Simulation summary

Na2LiSb in F-43m | PBE | theoretical least direct gap 0.89 eV
Tl2TeO3 (thallium tellurite) in P3 | HSE06 | theoretical least direct gap 4.03 eV | density 6.48 g/cm³
LuY(BO3)2 in P2/c | r²SCAN | theoretical least direct gap 5.78 eV
Lu(H2PO2)3 in R-3 | PBEsol | theoretical least direct gap 5.62 eV